Computed values

Compound & Case & Method & Remark & Sc 2p BE shift referenced to the same crystallographic site in the pristine host [eV] & Sc 2p core-level shift with respect to the site-averaged pristine bulk value [eV] \\
\hline
cubic scandium oxide & complex of fluorine substituting for oxygen and nitrogen substituting for oxygen (F$_{\mathrm{O}}$–N$_{\mathrm{O}}$), charge 0, atom: Sc with 1 N at 2.03 Å, 4 O at 2.03 to 2.21 Å and 1 F at 2.33 Å, 2.0 Å from the defect & PBEsol ΔSCF on r2SCAN geometries & such values missed their lab check, which had only other elements & -0.52 & -0.54 \\